Formula & Symmetry & Case & Theory & Nearest-neighbour Y–Se distance, charge state +1 [Å] & Displacement of Y from the lattice site in charge state +1 [Å] \\
\hline
MgZn7Se8 & F-43m & Y on Zn's site, an ordered alloy, on the 4b site with 4 Se neighbours at a mean 2.47 Å & hybrid DFT (HSE06) & 2.69 & 0.04 \\